GGA-PBEsol gives AlFe2Re (space group #216) (cell parameters taken from MnFe2Al) a c12 of 245.0 GPa, a c44 of 162.1 GPa, a largest local magnetic moment (spin contribution) of 1.739 μ_B and a Poisson's ratio from the Hill-averaged bulk and shear moduli of 0.347.

r²SCAN predicts that SnAgRhMn (space group #216) has a c12 of 130.1 GPa, a c44 of 69.86 GPa, a largest local magnetic moment (spin contribution) of 4.203 μ_B and a Poisson's ratio from the Hill-averaged bulk and shear moduli of 0.401.

GGA-PBEsol predicts that NiIrCo2 (space group #123) has a c12 of 182.7 GPa, a c13 of 184.6 GPa, a c33 of 348.6 GPa, a c44 of 167.2 GPa, a largest local magnetic moment (spin contribution) of 1.544 μ_B and an E_MAE (easy axis > 0) of -0.139 meV per atom.

r²SCAN gives CdNi2Pd (space group #123) a c12 of 143.1 GPa, a c13 of 133.8 GPa, a c33 of 183.6 GPa, a c44 of 81.35 GPa, a largest local magnetic moment (spin contribution) of 0.640 μ_B and a Poisson's ratio from the Hill-averaged bulk and shear moduli of 0.342.